First-principles data

Hf<sub>2</sub>TaSSe<sub>5</sub> [No. 156], S<sub>Se</sub> (q = 0) defect (site 5 of 5), 36-atom cell, from the pure elements
functional: r²SCAN+D3(BJ)-ATM
formation energy: -0.55 eV

Hf<sub>6</sub>FeGe<sub>2</sub> [No. 157], N<sub>i</sub> (q = 0) defect, 27-atom cell, from the pure elements
functional: r²SCAN+SOC
remark: doubtful: it includes the strain energy of another functional's geometry
formation energy: -2.78 eV

Pb4S2SeTe [Pm], neutral S-on-Se antisite, 32-atom cell, from the pure elements
functional: r2SCAN
remark: doubtful: it includes the strain energy of another functional's geometry
formation energy: 0.06 eV

BaPt<sub>3</sub>Cu<sub>2</sub> [No. 191], V<sub>Cu</sub> (q = 0) defect, 36-atom cell, from the pure elements
functional: HSE06
remark: doubtful: it includes the strain energy of another functional's geometry
formation energy: 1.01 eV

MgNbRuIr [No. 216], Mg<sub>Nb</sub> (q = 0) defect, 32-atom cell, from the pure elements
functional: PET-OMAD-S (machine-learned potential)
formation energy: 0.65 eV

Rb<sub>2</sub>PdF<sub>3</sub>Cl [No. 38], Pd<sub>i</sub> (q = 0) defect, 28-atom cell, from the pure elements
functional: r2SCAN
formation energy: 1.78 eV

YPtPdIn [No. 186], Pd<sub>i</sub> (q = 0) defect, 32-atom cell, from the pure elements
functional: r²SCAN+SOC
remark: doubtful: it includes the strain energy of another functional's geometry
formation energy: -0.10 eV

CdZn<sub>5</sub>S<sub>5</sub>Se [No. 8], Se<sub>S</sub> (q = 0) defect (site 4 of 5), 36-atom cell, from the pure elements
functional: optB88-vdW
remark: doubtful: it includes the strain energy of another functional's geometry
formation energy: 0.50 eV

CaPt<sub>4</sub>Ge<sub>2</sub> [No. 136], Pt<sub>Ge</sub> (q = 0) defect, 28-atom cell, from the pure elements
functional: HSE06
remark: doubtful: it includes the strain energy of another functional's geometry
formation energy: 1.47 eV

SnGe<sub>4</sub>Si<sub>9</sub> [No. 160], V<sub>Ge</sub> (q = 0) defect (next to 1 Si and 3 Sn), 42-atom cell, from the pure elements
functional: PBEsol
formation energy: 0.43 eV

LiSrCuF<sub>6</sub> [No. 149], He<sub>i</sub> (q = 0) defect, 27-atom cell, from the pure elements
functional: TM
remark: doubtful: it includes the strain energy of another functional's geometry
formation energy: 0.25 eV

HfSn<sub>3</sub>S<sub>3</sub>Se<sub>5</sub> [No. 156], V<sub>Se</sub> (q = 0) defect (site 3 of 5), 36-atom cell, from the pure elements
functional: PET-OMAD-S (machine-learned potential)
remark: doubtful: it includes the strain energy of another functional's geometry
formation energy: 1.10 eV

Nb3Mo5CN7 [Pm], neutral Mo vacancy (site 1 of 5), 32-atom cell, from the pure elements
functional: HSE06
remark: doubtful: it includes the strain energy of another functional's geometry
formation energy: 4.20 eV

Zr<sub>5</sub>S<sub>8</sub> [No. 166], V<sub>Zr</sub> (q = 0) defect (site 2 of 3), 26-atom cell, Zr-rich
functional: PBEsol
formation energy: 3.15 eV

YPdAl<sub>5</sub> [No. 123], V<sub>Pd</sub> (q = 0) defect, 28-atom cell, from the pure elements
functional: LDA
remark: doubtful: it includes the strain energy of another functional's geometry
formation energy: 3.37 eV

Mg3Pd12Ag [P4/mmm], neutral H interstitial, 32-atom cell, from the pure elements
functional: PBEsol
formation energy: -0.49 eV

NiSbO<sub>2</sub> [No. 20], Ni<sub>Sb</sub> (q = 0) defect, 32-atom cell, from the pure elements
functional: r2SCAN
formation energy: 0.66 eV

PdNi<sub>3</sub>Se<sub>6</sub> [No. 146], V<sub>Se</sub> (q = 0) defect (site 2 of 2), 30-atom cell, from the pure elements
functional: r²SCAN+rVV10
remark: doubtful: it includes the strain energy of another functional's geometry
formation energy: 1.45 eV

K<sub>2</sub>SrNiN<sub>6</sub>O<sub>12</sub> [No. 202], V<sub>N</sub> (q = 0) defect, 44-atom cell, from the pure elements
functional: r2SCAN
formation energy: 1.20 eV

TiNbWRu [No. 47], Ru<sub>W</sub> (q = 0) defect, 32-atom cell, from the pure elements
functional: PBEsol
formation energy: -1.05 eV

Ta<sub>2</sub>AgAl<sub>3</sub> [No. 194], Al<sub>Ag</sub> (q = 0) defect, 36-atom cell, from the pure elements
functional: r²SCAN-L
remark: doubtful: it includes the strain energy of another functional's geometry
formation energy: -0.39 eV

CsYCdBr<sub>6</sub> [No. 149], Cs<sub>i</sub> (q = 0) defect, 27-atom cell, from the pure elements
functional: LDA
remark: doubtful: it includes the strain energy of another functional's geometry
formation energy: -1.28 eV

BaIn2Te4 [P4/nbm], neutral In vacancy (site 1 of 2), 28-atom cell, from the pure elements
functional: r²SCAN+D4
remark: doubtful: it includes the strain energy of another functional's geometry
formation energy: 3.34 eV

InAl5Sb6 [Pm], neutral Sb vacancy (site 5 of 6), 24-atom cell, from the pure elements
functional: r2SCAN
formation energy: 3.81 eV

Cd<sub>3</sub>Hg<sub>4</sub>ZnTe<sub>8</sub> [No. 6], Te<sub>Hg</sub> (q = 0) defect (site 2 of 4), 32-atom cell, from the pure elements
functional: PET-OMAD-S (machine-learned potential)
formation energy: 1.55 eV

InAl<sub>3</sub>PAs<sub>3</sub> [No. 156], Al<sub>In</sub> (q = 0) defect, 32-atom cell, from the pure elements
functional: LDA
remark: doubtful: it includes the strain energy of another functional's geometry
formation energy: -0.69 eV

AgInTe2 [P-4m2], neutral Te vacancy, 32-atom cell, from the pure elements
functional: PBEsol
formation energy: 1.94 eV

Zr<sub>2</sub>VNi<sub>3</sub> [No. 166], Zr<sub>V</sub> (q = 0) defect, 24-atom cell, from the pure elements
functional: MS1
remark: doubtful: it includes the strain energy of another functional's geometry
formation energy: 0.47 eV

CoAu<sub>2</sub>CuSn<sub>4</sub> [No. 156], V<sub>Au</sub> (q = 0) defect (next to 1 Au, 1 Cu and 6 Sn), 32-atom cell, from the pure elements
functional: LDA
remark: doubtful: it includes the strain energy of another functional's geometry
formation energy: 1.06 eV

LaAlTa2O8 [Cm], neutral Al-on-Ta antisite (site 2 of 2), 24-atom cell, from the pure elements
functional: SevenNet-l3i5 (machine-learned potential)
formation energy: 4.62 eV

SrMg9Y2 [R-3m], neutral Y vacancy, 48-atom cell, from the pure elements
functional: HSE06
remark: doubtful: it includes the strain energy of another functional's geometry
formation energy: 2.09 eV

Fe<sub>12</sub>PtPd<sub>3</sub> [No. 229], V<sub>Fe</sub> (q = 0) defect, 32-atom cell, from the pure elements
functional: r2SCAN
formation energy: 1.28 eV